We ran r²SCAN on FePd4Ag in No. 47 and found that its site moments (Fe) is 3.50 μB.
We ran r²SCAN on NiIr5 in No. 65 and found that its site moments (Ni) is 0.68 μB.
When FrAmO2(NO3)3 in No. 167 is calculated with r²SCAN, the site moments (Am) is 2.59 μB.
When AgCuO2 in No. 47 is calculated with r²SCAN, the site moments (Ag) is -0.03 μB and the site moments (Cu) is 0.18 μB.
When Ca2MgNpO6 in No. 14 is calculated with r²SCAN, the site moments (Np) is 1.00 μB.
We ran r2SCAN+U on ZnMn3O7 in No. 148 and found that its site moments (Mn) is 2.62 μB.
We ran r2SCAN+rVV10 on CuNiMnSe3 in No. 11 and found that its site moments (Cu) is -0.08 μB, its site moments (Ni) is -0.78 μB and its site moments (Mn) is 3.65 μB.
When Tl2Nb6VCl18 in No. 148 is calculated with r2SCAN+U, the site moments (V) is 2.55 μB.
We ran r²SCAN on Gd2Pd6Si in R-3m and found that its site moments (Gd) is 7.04 μB.
We ran r2SCAN+U on Cu2CoO4 in Fd-3m and found that its site moments (Cu) is 0.99 μB, its site moments (Co) is -2.29 μB and its site moments (O) is 0.38 μB.
When Zn2Mn3O8 in No. 186 is calculated with r2SCAN+U, the site moments (Mn) is 2.62 μB.
We ran r2SCAN+U on YAg3Ni4O12 in No. 204 and found that its site moments (Ni) is 1.17 μB and its site moments (O) is -0.07 μB.
When Sc4Bi3 in I-43d is calculated with r2SCAN+rVV10, the site moments (Sc) is 0.52 μB and the site moments (Bi) is -0.06 μB.
We ran r2SCAN+U+rVV10 on CuMn5Cl12 in No. 12 and found that its site moments (Cu) is -0.58 μB.
When Sr2CoTiO6 in No. 123 is calculated with r2SCAN+U, the site moments (Co) is 2.52 μB.
We ran r²SCAN on CoNi8 in I4/mmm and found that its site moments (Co) is 2.08 μB.
We ran r2SCAN+rVV10 on Cs3CeY2Se6 in No. 12 and found that its site moments (Ce) is 1.01 μB.
We ran r2SCAN+rVV10 on CaEuCl4 in Cmmm and found that its site moments (Eu) is 6.86 μB.
We ran r2SCAN+U on Mg2FeRuO6 in No. 146 and found that its site moments (Fe) is 3.85 μB and its site moments (Ru) is -1.46 μB.
We ran r²SCAN on Hf2Rh3Pd3 in Pmmm and found that its site moments (Hf) is -0.03 μB.
When Cr5Ge3C in P63/mcm is calculated with r²SCAN, the site moments (Ge) is -0.10 μB.
We ran r²SCAN on NiPd4Au3 in No. 139 and found that its site moments (Ni) is 1.22 μB and its site moments (Pd) is 0.12 μB.
We ran r2SCAN+rVV10 on In2GaNpBr6 in No. 146 and found that its site moments (Np) is 3.75 μB.
We ran r²SCAN on V2Co9Al in No. 123 and found that its site moments (V) is -1.22 μB and its site moments (Al) is -0.08 μB.